Simulation summary

| Compound | Space group | System | Method | DOS near E_F (about ±0.4 eV) [states/eV per atom] | Near-E_F spin polarization [%] | Total magnetic moment per cell [μ_B] | Maximum local spin moment [μ_B] |
|---|---|---|---|---|---|---|---|
| NpSbSe | P4/nmm | neutral N interstitial, 24-atom cell | PBEsol | 1.955 | 89.91 | 29.23 | 3.520 |